BN in F-43m, 90° Shockley partial, Burgers vector 1/6⟨112⟩, line along ⟨110⟩, glide plane (111), lowest core structure found, dipole array with cores 12 Å apart by r²SCAN (remark: not checked against measurements) -> prelogarithmic elastic factor 0.493 eV/Å, excess volume per unit length (mean of the B and N cores) 1.4 Å³/Å
cubic C (carbon) in Fd-3m, No. 227, Frank partial bounding an intrinsic stacking fault, b = 1/3⟨111⟩, line direction ⟨110⟩, stacking fault on (111), lowest-energy core structure found, dislocation dipole array with core separation 11 Å by r²SCAN (remark: not checked against measurements) -> prelogarithmic elastic factor 1.253 eV/Å, excess volume per unit length 2.8 Å³/Å
Al in Fm-3m, 1/2⟨110⟩ edge dislocation, Burgers vector 1/2⟨110⟩, line along ⟨112⟩, glide plane (111), dipole array with cores 25 Å apart by GGA-PBEsol (remark: not checked against measurements; the shear moduli aren't converged) -> prelogarithmic elastic factor 0.194 eV/Å
cubic InAs (indium(III) arsenide) in F-43m, No. 216, Frank partial bounding an intrinsic stacking fault, b = 1/3⟨111⟩, line direction ⟨110⟩, stacking fault on (111), lowest-energy core structure found, dislocation dipole array with core separation 16 Å by r²SCAN (remark: not checked against measurements) -> prelogarithmic elastic factor 0.261 eV/Å, excess volume per unit length (mean of the As and In cores) 2.6 Å³/Å
cubic GaAs (gallium(III) arsenide) in F-43m, No. 216, Frank partial bounding an intrinsic stacking fault, Burgers vector 1/3⟨111⟩, line along ⟨110⟩, fault plane (111), core structure: 5/7 ring, with every atom fourfold, dipole array with cores 17 Å apart by r²SCAN (remark: not checked against measurements) -> prelogarithmic elastic factor 0.342 eV/Å, excess volume per unit length (mean of the As and Ga cores) 1.9 Å³/Å